Calculated properties

When CaAuZn2Si (space group I4mm) (-3.6% uniaxial strain along [100], other dimensions held) is calculated with PET-OMAD-S (machine-learned potential), the elastic strain energy is 9.032 meV atom⁻¹ and the uniaxial stress (tension positive) is -4.480 GPa.
We ran r²SCAN on barium aluminate (space group Ama2) (+2% equibiaxial strain in (001), other strain components zero) and found that its elastic strain energy is 8.528 meV atom⁻¹ and its mean in-plane stress (negative in compression) is 4.381 GPa.
When Ge₄SSeTe₂ (space group R3m) (-1% (0001) biaxial strain) is calculated with rev-vdW-DF2, the elastic strain energy is 1.463 meV atom⁻¹ and the mean in-plane stress (negative in compression) is -0.923 GPa.
We ran HSE06 on wurtzite zinc oxide (space group P6₃mc) (+2.4% (101̄0) biaxial strain) (remark: doubtful) and found that its elastic strain energy is 8.736 meV atom⁻¹.
When Pb2Cd2SSe3 (space group Pm) (+2.4% shear strain between [001] and [010]) is calculated with r²SCAN, the elastic strain energy is 1.003 meV atom⁻¹ and the shearing stress is 0.527 GPa.
We ran PET-OMAD-S (machine-learned potential) on Al₃GaAsSb₃ (space group P3m1) (-1.2% strain applied along the [0001] axis) and found that its elastic strain energy is 1.229 meV atom⁻¹ and its uniaxial stress (tension positive) is -1.169 GPa.
We ran r²SCAN on SrCaNI (space group P-3m1) (-1% biaxial strain in the (0001) plane) and found that its elastic strain energy is 1.953 meV atom⁻¹ and its mean in-plane stress (negative in compression) is -1.280 GPa.
When hexagonal diamond Si (space group P63/mmc) (+1.5% biaxial strain in the (10-10) plane) is calculated with GFN1-xTB (tight binding), the elastic strain energy is 5.151 meV atom⁻¹ and the mean in-plane stress (negative in compression) is 2.429 GPa.
When TiHf₄S₆Se₄ (space group P3m1) ([11̄00] axis strained by +1%, remaining dimensions unchanged) is calculated with r2SCAN+D3(BJ), the elastic strain energy is 0.990 meV atom⁻¹ and the uniaxial stress (tension positive) is 1.375 GPa.
When KRbSb₂S₄ (space group C2) (+1.6% (001) biaxial strain) is calculated with PBEsol, the elastic strain energy is 1.372 meV atom⁻¹ and the mean in-plane stress (negative in compression) is 0.434 GPa.
When Sr2TaNbO7 (space group Cm) (-4.5% biaxial strain in the (001) plane, other dimensions held) is calculated with SevenNet-l3i5 (machine-learned potential), the elastic strain energy is 46.16 meV atom⁻¹ and the mean in-plane stress (negative in compression) is -10.12 GPa.
We ran GFN1-xTB (tight binding) on zincblende gallium nitride (+0.75% strain applied along the [111] axis) and found that its elastic strain energy is 0.388 meV atom⁻¹ and its uniaxial stress (tension positive) is 1.259 GPa.
We ran r²SCAN on MgZr3 (space group I4/mmm) (+1.5% biaxial strain in the (001) plane) and found that its elastic strain energy is 4.227 meV atom⁻¹ and its mean in-plane stress (negative in compression) is 1.998 GPa.
We ran PBEsol on Pt₂SSe (space group P4̄m2) ([110] axis strained by -3%, remaining dimensions unchanged) and found that its elastic strain energy is 8.333 meV atom⁻¹ and its uniaxial stress (tension positive) is -4.121 GPa.
We ran r2SCAN+D4 on silica (space group P6₃22) (shear strain of +2.25% between the [112̄0] and [11̄00] directions) and found that its elastic strain energy is -0.013 meV atom⁻¹ and its shearing stress is 0.612 GPa.
When Zr2N (space group I41/amd) (+4.5% biaxial strain in the (001) plane) is calculated with PET-OMat-S (machine-learned potential), the elastic strain energy is 57.56 meV atom⁻¹ and the mean in-plane stress (negative in compression) is 10.86 GPa.
When Y8Si5C (space group I-4) (+2.4% biaxial strain in the (001) plane, other dimensions held) is calculated with PET-OMat-S (machine-learned potential), the elastic strain energy is 13.52 meV atom⁻¹ and the mean in-plane stress (negative in compression) is 3.651 GPa.
We ran r²SCAN on NiBaO₂ (space group Cmcm) (shear strain of +2.4% between the [001] and [010] directions) and found that its elastic strain energy is 0.659 meV atom⁻¹ and its shearing stress is 0.558 GPa.
When calcium metagermanate perovskite (space group Pnma) (-0.5% strain applied along the [001] axis) is calculated with rigid-ion Morse (force field), the elastic strain energy is 0.254 meV atom⁻¹ and the uniaxial stress (tension positive) is -1.577 GPa.
When SnSiGe2 (space group P3m1) (+4.5% uniaxial strain along [1-100]) is calculated with LDA, the elastic strain energy is 16.11 meV atom⁻¹ and the uniaxial stress (tension positive) is 4.860 GPa.
When magnesium orthovanadate (space group Cmce) (+1.5% (100) biaxial strain) is calculated with r²SCAN, the elastic strain energy is 3.889 meV atom⁻¹ and the mean in-plane stress (negative in compression) is 3.732 GPa.
We ran r2SCAN+D3(BJ)-ATM on 2H-CuAlO2 (space group P63/mmc) (-2.4% biaxial strain in the (11-20) plane) and found that its elastic strain energy is 19.18 meV atom⁻¹ and its mean in-plane stress (negative in compression) is -13.52 GPa.
When SnIn₂ZnN₄ (space group I4̄) (shear strain of +2.25% between the [100] and [001] directions) is calculated with r²SCAN, the elastic strain energy is 2.126 meV atom⁻¹ and the shearing stress is 2.084 GPa.
We ran r²SCAN on zinc indium selenide (space group P4̄2m) (+2% equibiaxial strain in (001), other strain components zero) and found that its elastic strain energy is 5.807 meV atom⁻¹ and its mean in-plane stress (negative in compression) is 1.630 GPa.